DFT results

Q: What does r2SCANh give for Sn<sub>8</sub>PtZn<sub>15</sub>O<sub>32</sub> in C2/m, monoclinic (without spin polarization)?
A: The ΔH<sub>f</sub> is -1.66 eV/atom.

Task: estimate the HSE result for Au<sub>2</sub>AsP<sub>2</sub> in C2/m, monoclinic.
Answer: calculated energy band gap 0.09 eV

Task: estimate the HSE result for PdMgY<sub>2</sub>O<sub>6</sub> in P2<sub>1</sub>/c, monoclinic.
Answer: calculated energy band gap 3.48 eV

Task: estimate the r²SCAN result for Nb<sub>8</sub>YbC<sub>6</sub>As<sub>4</sub> in P2/m, monoclinic.
Answer: calculated density 7.57 g/cc, energy above the convex hull of competing phases 128 meV atom⁻¹, E<sub>coh</sub> per atom 6.45 eV/atom and DOS at the Fermi level 0.44 per eV per atom

Task: estimate the r²SCAN result for Au<sub>2</sub>NbTi<sub>2</sub>B<sub>4</sub> in P-3, trigonal.
Answer: ΔH<sub>f</sub> -0.76 eV/atom

Task: estimate the r²SCAN result for the (01-12) facet of LaPbCaOF<sub>5</sub> in P3m1, trigonal.
Answer: surface energy σ 0.47 J/m²

Task: estimate the GGA-PBEsol result for NbAgF<sub>6</sub> in P4<sub>2</sub>/mcm, tetragonal.
Answer: ΔH<sub>f</sub> -2.59 eV/atom

Task: estimate the r²SCAN result for the (10-2) facet of Co<sub>6</sub>FeGe<sub>3</sub> in P2<sub>1</sub>/m, monoclinic.
Answer: work function Φ 4.60 eV